| Compound | Space group | Case | Functional | Remark | Mean electron mass [electron masses] |
|---|---|---|---|---|---|
| trigonal NaAlW2O8 | P-3m1 | - | AM05 | doubtful | 2.47 |
| trigonal BeHg2Se2Te | P3m1 | - | DFT-HSE06 | - | 0.06 |
| orthopyroxene MgGeO3 | - | biaxial ε_∥ = -1.5%, (001) plane | DFT (LDA) | - | 0.36 |
| trigonal BaTeWO6 | P3 | - | WC | - | 2.49 |
| Ca2ZrPbO6 | P21/c | - | r²SCAN+rVV10 | - | 0.54 |
| orthorhombic Mg5BeNiO8 | Immm | - | DFT-HSE06 | - | 0.90 |
| KTl2TaSe4 | I-42m | - | DFT-HSE06 | - | 1.04 |
| rhombohedral GaB4N3P2 | R3m | - | revTPSS | doubtful: the gap is so narrow that the bands may be inverted | 0.42 |
| triclinic Mg2V2O7 | - | [010] axis strained uniaxially by +1% | DFT-PBEsol | doubtful | 5.03 |
| triclinic C9H5N | P-1 | external pressure of 1 GPa | HSE06+D3(BJ) | doubtful | 2.04 |
| monoclinic Ag2VPO6 | C2/m | - | HLE17 | doubtful | 4.86 |
| LiNbO3-type ZnSnO3 | R3c | +1.5% biaxial strain in the (11-20) plane, other dimensions held | DFT-PBEsol | - | 0.17 |
| C4H9Cl2F3O3PSeSb | P21/c | on the lattice of C4H9Cl2F3O3PSSb | r²SCAN+D3(BJ)-ATM | - | 2.08 |
| NaYIn2Cl6 | R3 | - | DFT-PBEsol | - | 1.02 |
| Cu4Zn2SiGeS8 | C2 | +2% uniaxial strain along [010] | DFT-r2SCAN | - | 0.25 |
| orthorhombic InAlS2Se | Cmc2_1 | +3% (010) biaxial strain, out-of-plane dimension fixed | r²SCAN+D3(BJ) | - | 0.27 |
| La4SnPbO10 | P2/m | +4.5% uniaxial strain along [010], other dimensions held | DFT-PBEsol | - | 0.36 |
| Sn2SeTe | Cm | +0.5% uniaxial strain along [100] | r²SCAN+rVV10 | - | 0.18 |
| α-CF4 | C2/c | external pressure of 2 GPa | rVV10 | - | 0.65 |
| rhombohedral SrVF6 | R-3m | - | DFT-r2SCAN | doubtful | 7.82 |
| monoclinic Na4K2I5Cl | C2/m | +2.4% shear, axes [010] and [001] | WC | - | 0.32 |
| triclinic C10H10O4S2 | P-1 | external pressure of 8 GPa | MGGAC | - | 1.21 |
| rhombohedral P2Te2S | R-3m | - | r²SCAN+D3(BJ) | - | 0.10 |
| tetragonal SbOBr | P4/nmm | - | OFR2 | - | 0.36 |
| cubic CsAsCl6 | F-43m | - | DFT-r2SCAN | - | 0.78 |
| Cs2SnO2 | P-1 | - | DFT-r2SCAN | - | 0.80 |
| SnC2N2Se2 | P-1 | - | r²SCAN+rVV10 | - | 1.19 |
| NaLaIn2I6 | R3 | - | DFT-HSE06 | - | 1.61 |
| monoclinic NaCrHfTe4 | Cm | - | DFT-r2SCAN | doubtful: the gap is so narrow that the bands may be inverted | 0.51 |
| orthorhombic ScNbO4 | Cmmm | - | DFT-r2SCAN | - | 0.87 |
| monoclinic ordered Cd0.6Zn0.4S0.2Te0.8 | Cm | external pressure of 3 GPa | DFT-HSE06 | - | 0.12 |
| monoclinic LiNb13O33 | C2/m | - | DFT-PBEsol | - | 0.82 |